Computed values

crystal; system; method; remark; apparent activation energy relative to the separated reactants [eV]; energy barrier with respect to the adsorbed state [eV]; shift of the transition-state energy by the inhibitor, inhibited less uninhibited surface, each at its best site [eV]; reaction energy with the products still adsorbed, referenced to the separated reactants [eV]
amorphous SiO2 with 4.1 OH per nm²; "reaction O-H* + Mo(cht)(CO)3 → O-Mo(CO)3(cht·H)* (Mo(cht)(CO)3 = tricarbonyl(cycloheptatriene)molybdenum) at a full inhibitor layer of acetic acid (bound by AcOH + OH* → C2H3O2* + H2O; 3.4 per nm²), 1.45 nm² cell"; r2SCAN+rVV10; "not checked against measurements; one patch of a glass that a learned potential made; the slab has a lower form"; 1.23; 1.98; 1.18; 0.73